Computed values

a-HfO2 (6.7 OH/nm²), H2O adsorbed on a full inhibitor layer of acetylacetone (enol) (bound by Hacac + OH* → C5H7O2* + H2O; 3.3 per nm²), 1.19 nm² supercell by r2SCAN+rVV10 (remark: one patch of a glass that a learned potential made) => d_min(O_molecule–Hf_surface) 2.64 angstrom, d_min(H_molecule–O_surface) 1.96 angstrom, net Bader charge of the adsorbed molecule -0.01 e